DFT results

ωB97M-V/SMD//B3LYP-D4 predicts that the aqueous-phase H3O⁺-promoted hydrolysis of the Si–O linkage in Si(OH)3-OH (no extra explicit waters, [etchant] = 1 mol/L, by an associative mechanism) (remark: this method missed its lab check; the change with temperature is unreliable; with so few waters the barrier may be far off) has an overall free-energy barrier ΔG‡ (80 °C, largest climb from the reactants or any earlier minimum) of 50.9 kJ/mol, a decadic logarithm of the Eyring–Polanyi rate per bond in s⁻¹ at 80 °C with etchant at 1 mol dm⁻³ of 5.3, an overall free-energy barrier ΔG‡ (160 °C, largest climb from the reactants or any earlier minimum) of 59.0 kJ/mol and a decadic logarithm of the Eyring–Polanyi rate per bond in s⁻¹ at 160 °C with etchant at 1 mol dm⁻³ of 5.8.

ωB97M-V/SMD//B3LYP-D4 gives the wet-etch step in which aqueous H2F3⁻ breaks the Si-N bond of the SiCN cluster model Si(CH3)(NH2)2-NHSiH3 (3 additional explicit H₂O, etchant at 1 mol L⁻¹, associative reaction path) (remark: this method missed its lab check; the change with temperature is unreliable; probably overstates the barrier, as another protonated group would leave first; ωB97M-V's Si-N barriers are far below those from measured etch rates) an overall free-energy barrier ΔG‡ (80 °C, largest climb from the reactants or any earlier minimum) of 35.7 kJ/mol and a decadic logarithm of the Eyring–Polanyi rate per bond in s⁻¹ at 80 °C with etchant at 1 mol dm⁻³ of 7.6.

ωB97M-V/SMD//B3LYP-D4 predicts that Si–O bond cleavage in SiF3-OHf(OH)3 (hafnium silicate cluster model) by HF with H3O⁺ in aqueous solution (microsolvated by 3 additional H2O, c(preassociated etchant) = 1 mol/L, associative path) (remark: this method missed its lab check; the change with temperature is unreliable; the metal has fewer neighbors than in many solids, so may react far more easily than its film; the metal may hold too few waters; forms with a further bridge, which can be much lower, were left out) has an overall free-energy barrier ΔG‡ (80 °C, largest climb from the reactants or any earlier minimum) of 38.6 kJ/mol and a log₁₀(k_TST/s⁻¹) per bond (80 °C, [preassociated etchant] = 1 M) of 7.2.

ωB97M-V/SMD//B3LYP-D4 predicts that the wet-etch step in which aqueous F⁻ together with NH4⁺ breaks the Si-Ge bond of SiH(OH)2-GeH3 (cluster model for SiGe) (microsolvated by 3 additional H2O, c(preassociated etchant) = 1 mol/L, associative path) (remark: this method missed its lab check; the change with temperature is unreliable; ωB97M-V's barriers for Ge and SiGe are far above those from measured etch rates) has an overall free-energy barrier ΔG‡ (80 °C, largest climb from the reactants or any earlier minimum) of 41.5 kJ/mol and a log₁₀(k_TST/s⁻¹) per bond (80 °C, [preassociated etchant] = 1 M) of 6.7.

ωB97M-V/SMD//B3LYP-D4 gives water-induced Hf–O bond scission in aqueous Hf(OH)3-OHf(OH)3 (a molecular model of HfO2) (with 1 more explicit water, in pure H2O, by hydrolysis) (remark: this method missed its lab check; the change with temperature is unreliable; the metal has fewer neighbors than in many solids, so may react far more easily than its film; the metal may hold too few waters; ωB97M-V's barriers on metals are below measured ones; forms with a further bridge, which can be much lower, were left out) an overall free-energy barrier ΔG‡ (80 °C, largest climb from the reactants or any earlier minimum) of 46.3 kJ/mol, a base-10 logarithm of the per-bond Eyring rate (s⁻¹) in neat water at 80 °C of 6.0, an overall free-energy barrier ΔG‡ (160 °C, largest climb from the reactants or any earlier minimum) of 46.7 kJ/mol and a base-10 logarithm of the per-bond Eyring rate (s⁻¹) in neat water at 160 °C of 7.3.

ωB97M-V/SMD//B3LYP-D4 gives the aqueous cleavage of the In-P bond of In(OH)2(H2O)-PH2 (a cluster model of InP) by acid hydrolysis with H3O⁺ (3 further explicit waters, etchant at 1 mol/L, hydrolysis) (remark: this method missed its lab check; the change with temperature is unreliable; the metal has fewer neighbors than in many solids, so may react far more easily than its film; the metal may hold too few waters; ωB97M-V's barriers on metals are below measured ones) an overall free-energy barrier ΔG‡ (80 °C, largest climb from the reactants or any earlier minimum) of 90.5 kJ/mol, a decadic logarithm of the Eyring–Polanyi rate per bond in s⁻¹ at 80 °C with etchant at 1 mol dm⁻³ of -0.5, an overall free-energy barrier ΔG‡ (160 °C, largest climb from the reactants or any earlier minimum) of 90.1 kJ/mol and a decadic logarithm of the Eyring–Polanyi rate per bond in s⁻¹ at 160 °C with etchant at 1 mol dm⁻³ of 2.1.

ωB97M-V/SMD//B3LYP-D4 predicts that the wet-etch step cleaving the Si-H bond of SiH(GeH3)2-H (SiGe cluster model) with F⁻ and NH4⁺ in water (microsolvated by 3 additional H2O, c(preassociated etchant) = 1 mol/L, associative path) (remark: this method missed its lab check; the change with temperature is unreliable) has an overall free-energy barrier ΔG‡ (80 °C, largest climb from the reactants or any earlier minimum) of 107.6 kJ/mol and a log₁₀(k_TST/s⁻¹) per bond (80 °C, [preassociated etchant] = 1 M) of -3.1.

ωB97M-V/SMD//B3LYP-D4 predicts that the aqueous cleavage of the Ge-O bond of GeH(SiH3)2-OH (a cluster model of SiGe) by HCl (3 further explicit waters, etchant at 1 mol/L, its parts already together, associative path) (remark: this method missed its lab check; the change with temperature is unreliable) has an overall free-energy barrier ΔG‡ (80 °C, largest climb from the reactants or any earlier minimum) of 25.4 kJ/mol and a log₁₀(k_TST/s⁻¹) per bond (80 °C, [preassociated etchant] = 1 M) of 9.1.